DFT (r2SCAN) run on Hf5Fe4Cu (P4/mmm) finished: density of states within about 0.2 eV of the Fermi energy = 0.347 states/eV per atom
hybrid DFT (HSE06) run on Hf3Al2, (100) film, about 11 Å thick, with Ga for the outermost Al finished: density of states within about 0.2 eV of the Fermi energy = 0.726 states/eV per atom
r²SCAN+D3(BJ)-ATM+SOC run on Pt4Au5 (I4/mmm), (110) surface, 12.1 Å thick film (remark: doubtful) finished: density of states within about 0.2 eV of the Fermi energy = 0.720 states/eV per atom
v2-sregTM run on Hf6Sb2As (P-62m), (10-10) surface, 19.4 Å thick film (remark: doubtful: the cells may differ in a second way, such as a distortion that only some of them made, so their differences needn't come from the stated change) finished: density of states within about 0.2 eV of the Fermi energy = 0.675 states/eV per atom
hybrid DFT (HSE06) run on NbNiGe (Pnma), (100) surface, 12.5 Å thick film finished: density of states within about 0.2 eV of the Fermi energy = 0.554 states/eV per atom
optB86b-vdW run on HfAuIn (P-6m2) finished: density of states within about 0.2 eV of the Fermi energy = 0.566 states/eV per atom, Fermi velocity averaged over the Fermi surface = 4.820 10⁵ m/s
DFT (r2SCAN) run on Zr2S3 (C2/m), (010) surface, 16.1 Å thick film finished: density of states within about 0.2 eV of the Fermi energy = 0.412 states/eV per atom
HSEsol run on ErAg2In (Fm-3m) finished: density of states within about 0.2 eV of the Fermi energy = 0.279 states/eV per atom, spin polarization near the Fermi level = -4.31 %, largest single-site spin moment (m_max) = 3.041 μB
rev-vdW-DF2 run on LaPtPdIn (R3m) finished: density of states within about 0.2 eV of the Fermi energy = 0.511 states/eV per atom, Fermi velocity averaged over the Fermi surface = 5.789 10⁵ m/s
optB88-vdW run on Ba3Pd3Cu, (001) film, about 15 Å thick (on the ordered crystal's own axes), with Rh for the outermost Pd finished: density of states within about 0.2 eV of the Fermi energy = 0.590 states/eV per atom
HSEsol run on MoAl (Fd-3m) finished: density of states within about 0.2 eV of the Fermi energy = 0.188 states/eV per atom
DFT (LDA) run on Mg3Zr4 (I4/mmm) finished: density of states within about 0.2 eV of the Fermi energy = 0.693 states/eV per atom